Calculated properties

At the hybrid DFT (HSE06) level, the La–Si complex (La<sub>Al</sub>–Si<sub>Al</sub>) in alpha-Al<sub>2</sub>O<sub>3</sub> shows a net spin magnetic moment m<sub>s</sub> at defect charge +3 of 2 μB, a net spin magnetic moment m<sub>s</sub> at defect charge +2 of 1 μB, a net spin magnetic moment m<sub>s</sub> at defect charge +1 of 0 μB and a net spin magnetic moment m<sub>s</sub> at defect charge -1 of 0 μB. According to hybrid DFT (HSE06), the C–Hf complex (C<sub>O</sub>–Hf<sub>Si</sub>) in α-quartz SiO<sub>2</sub> (space group P3<sub>2</sub>21) (remark: C_O–Hf_Si(-2) has rearranged away from the named sites) has a net spin magnetic moment m<sub>s</sub> at defect charge -2 of 0 μB.